Computed values

formula	symmetry	case	method	remark	result
Si₃GeO₈	#123	-	HSE06@PBE	-	calculated smallest direct gap 2.263 eV
In₅Ga₃Te₈	#5	sheared by +2.25% between the [100] and [010] axes	HSE06	-	calculated band gap 0.64 eV
KPb2PCl2	P-6m2	-	PW91	-	calculated smallest direct gap 0.575 eV
W₂MoReSe₈	#156	+1% [1-100] uniaxial strain	PBE+D3(BJ)	-	density of states within about 0.4 eV of the Fermi level 0.253 states/eV per atom; spin polarisation near the Fermi level 14.36 %; largest spin moment on one atom 0.318 μB; energy relative to the unstrained cell 0.635 meV/atom; uniaxial stress, positive in tension 1.363 GPa
Li₂ZnTiH₈	#2	under 5 GPa	PBE0	-	calculated band gap 1.93 eV
Pb2ZrTiO6	Pmm2	-	LDA	doubtful	hole mass (harmonic mean over directions) 0.480 m_e
Ni₇Sn₄	#187	-	PET-OMat-S (machine-learned potential)	-	formation energy -0.18 eV/atom
CdMnZnS₃	#44	-	SCAN	-	largest spin moment on one atom 4.225 μB
MnFe2Si	Fm-3m	-	LDA	-	density of states within about 0.2 eV of the Fermi level 1.017 states/eV per atom; mean Fermi velocity 1.326 10⁵ m/s; spin polarisation near the Fermi level 95.43 %; largest spin moment on one atom 2.390 μB
TiSSe	P2/m	-	r²SCAN+D3(BJ)	doubtful	density of states within about 0.2 eV of the Fermi level 0.133 states/eV per atom
Sn₂TeO₅	#15	-	SevenNet-0 (machine-learned potential)	without LO-TO splitting	highest zone-center phonon frequency 592 cm-1
TaMoCo₆	#123	under 5 GPa	EAM (force field)	-	volume 12.0 Å³/atom
RuIr	#221	lattice parameters set to RuTa values	LDA	-	density of states within about 0.2 eV of the Fermi level 2.282 states/eV per atom; mean Fermi velocity 2.678 10⁵ m/s; spin polarisation near the Fermi level 6.31 %; largest spin moment on one atom 0.339 μB
Al₂Cu	#164	+1.5% equibiaxial strain in (11-20)	EAM (force field)	doubtful: it relaxed to a cell whose proportions differ from the given one's by over 8%	lowest optical phonon at the zone centre (negative if imaginary) 96.97 cm⁻¹
Mg₃Au	#194	(0001) biaxial strain, ε∥ = +1.6%, ε⊥ = 0	PBE	-	calculated band gap 0.00 eV
Ta₃V₃GaGe	#146	-1.5% equibiaxial strain in (10-10)	PBEsol	-	volume 14.9 Å³/atom